Computed values

Y2CoF8 [C2/m] by r2SCAN+U and HSE06 => electronic permittivity 2.31, ionic permittivity 5.98, refractive index 1.52, birefringence 0.047, reflectance below the gap 0.043, electronic polarisability 10.5 Å³ per formula unit
Nb3Cr3C [Fd-3m], electrons by r2SCAN + SOC (remark: The undoped crystal's own electrons and holes change the coefficient by 10 μV/K or more up to 10²¹ per cm³ at 300 K, up to 10²¹ at 600 K and up to 10²¹ at 900 K, and the second set's often at heavier doping and lower temperature too. Those values hang on the overlap, and on giving electrons and holes the same relaxation time. r2SCAN can close a real gap. HSE06 gives these bands no gap) => Seebeck coefficient at 300 K (doping 1e+18 per cm³) -9 μV/K, Seebeck coefficient at 300 K (doping 1e+19 per cm³) -9 μV/K, Seebeck coefficient at 300 K (doping 1e+20 per cm³) -16 μV/K, Seebeck coefficient at 300 K (doping 1e+21 per cm³) -40 μV/K
C4H14Cl2NO8Sm [P21] by r2SCAN and r2SCAN+rVV10 (remark: signs depend on the cell's orientation) => Pockels coefficient (r12) 0.10 pm/V, Pockels coefficient (r41) 0.05 pm/V
YCrIrO6 [P-31c], at a temperature of 600 K by r2SCAN+U => lattice thermal conductivity (a) 4.1 W/(m K), lattice thermal conductivity (b) 4.1 W/(m K), lattice thermal conductivity (c) 3.3 W/(m K)
Li6CuB4O10 [P-1] by r2SCAN meta-GGA => rms displacement along one axis at 0 K (Li) 0.083 Å, rms displacement along one axis at 0 K (Cu) 0.043 Å, rms displacement along one axis at 0 K (B) 0.054 Å, rms displacement along one axis at 0 K (O) 0.060 Å
yttrium thiophosphate (YPS4) [P-1], at a temperature of 300 K by r2SCAN+rVV10 => lattice thermal conductivity (a) 3.4 W/(m K), lattice thermal conductivity (b) 2.6 W/(m K), lattice thermal conductivity (c) 0.88 W/(m K)
In(NH3)(NH2)F2 [P21/c], electrons by HSE06 + SOC => Seebeck coefficient at 900 K (doping 1e+18 per cm³) -534 μV/K, Seebeck coefficient at 900 K (doping 1e+19 per cm³) -337 μV/K, Seebeck coefficient at 900 K (doping 1e+20 per cm³) -155 μV/K
Ca2MgAs2 [Cmc21] by r2SCAN and r2SCAN+rVV10 => static dielectric constant 14.8